First-principles data

## W2Ru5 [R-3m], +1.2% biaxial strain in the (0001) plane
r2SCAN results
D(E) averaged from about 0.2 eV below to about 0.2 eV above EF: 1.095 states/eV per atom
ΔE vs. the undeformed cell: 7.765 meV/atom
mean in-plane stress σ∥ (positive = tensile): 6.942 GPa